Computed values

compound	case	theory	remark	stable charge state q for EF anywhere in the Si0.5Ge0.5 band gap [e]
Ge dangling bond (backed by two Si and one Ge) with N in place of the Ge near the interface of SiO2 on relaxed Si0.5Ge0.5(001)	1.4 Å into the Si0.5Ge0.5 from interface 1	HISS	one site in one model; shallow levels aren't counted	0.00